First-principles data

According to rev-vdW-DF2, Al(CH3)2_ads on ruthenium (10-11) (remark: some starts fell apart, so it may be short-lived) has a smallest bond length between Al of the adsorbate and Ru of the surface of 2.56 Å, a smallest bond length between C of the adsorbate and Ru of the surface of 2.27 Å, a d_max(Al-C) within the adsorbate of 2.22 Å and a length of the C–H bond in the adsorbed state of 1.10 Å.